Calculated properties

According to G0W0@ωB97X-D3(BJ)//ωB97X-D3(BJ), gaseous RhCp(PMe3) (name: (cyclopentadienyl)(trimethylphosphine)rhodium) (remark: not checked against measurements; a ground state's spin is unsure) has an ionisation energy of occupied level 19, counted from the highest, degenerate levels grouped of 13.8 eV, an ionisation energy of occupied level 20, counted from the highest, degenerate levels grouped of 14.3 eV, an ionisation energy of occupied level 21, counted from the highest, degenerate levels grouped of 15.0 eV, an ionisation energy of occupied level 22, counted from the highest, degenerate levels grouped of 15.4 eV, an ionisation energy of occupied level 23, counted from the highest, degenerate levels grouped of 17.0 eV and an ionisation energy of occupied level 24, counted from the highest, degenerate levels grouped of 17.4 eV.
According to G0W0@ωB97X-D3(BJ)//ωB97X-D3(BJ), gaseous SiCl2(OiPr) (name: dichloro(isopropoxo)silicon) (remark: not checked against measurements) has an ionisation energy of occupied level 19, counted from the highest, degenerate levels grouped of 20.2 eV, an ionisation energy of occupied level 20, counted from the highest, degenerate levels grouped of 20.3 eV, an ionisation energy of occupied level 21, counted from the highest, degenerate levels grouped of 23.0 eV, an ionisation energy of occupied level 22, counted from the highest, degenerate levels grouped of 25.2 eV, an ionisation energy of occupied level 23, counted from the highest, degenerate levels grouped of 25.2 eV and an ionisation energy of occupied level 24, counted from the highest, degenerate levels grouped of 25.8 eV.